Calculated properties

With r2SCAN, we obtain for CdSe (P42/mnm) (+3.6% shear strain between [110] and [001]) a lowest ω_opt(Γ) (< 0 if imaginary) of 11.47 1/cm.
Calculations on strontium manganese antimonide (SrMn2Sb2) (P-3m1) (-2% biaxial strain parallel to (0001)) with HSE06 (remark: not the ground state; doubtful: it relaxed to a cell whose proportions differ from the given one's by over 8%; without LO-TO splitting) yield a top zone-centre optical mode of 185 1/cm.
With PBEsol, we obtain for CaNi4SiP2 (P4/mmm) a lowest ω_opt(Γ) (< 0 if imaginary) of 124.8 1/cm, a phonon-limited basal-plane resistivity at 300 K of 15.91 μΩ-cm, a phonon contribution to the c-axis resistivity at 300 K of 22.46 μΩ-cm, an electron-phonon mass enhancement parameter λ of 0.316 and an electron mean free path at 300 K of 7.261 nm.
With LDA, we obtain for NbPtCu4 (F-43m) a ΔH_f of -0.18 eV atom⁻¹.